Computed values

We ran PBEsol on Ga3AlBP5 [R3m] and found that its lowest zone-center optical phonon frequency (negative if imaginary) is 60.18 cm-1. When tetragonal BeHg3S4 [I-42m, No. 121] is calculated with PET-OMAD-S (machine-learned potential), the cell volume per atom is 21.8 A^3/atom.